Formula	System	Method	Remark	Harmonic vibrational wavenumber ν̃ [cm^-1]
low-cristobalite SiO2(101) (single-silanol coverage: 4.9 nm⁻²)	band of the Si-O stretch of OH bonded to Hf and Si (one mode per cell) at the reacting site before the step O-HfCl3* + tBuOH → O-HfCl2(OtBu)* + HCl (earlier: HfCl4 binds at O-H and loses Cl as HCl), 1.6 nm² cell	PBEsol	such values missed their lab check in r2SCAN+rVV10; less sure, as it couples to atoms that were held	809